We ran TASK on ordered Ga0.5Al0.5BAs2 (space group Cm, no. 8) (with the lattice vectors of GaAlB2P4) and found that its calculated band gap is 0.93 eV. When ScLiS2 (space group R3m) is calculated with DFT-PBEsol, the lowest ω_opt(Γ) (< 0 if imaginary) is 134.6 cm^-1, the average electronic part of the relative permittivity is 6.199, the mean long-wavelength refractive index is 2.490 and the birefringence n_∥ − n_⊥ relative to the optic axis is -0.513.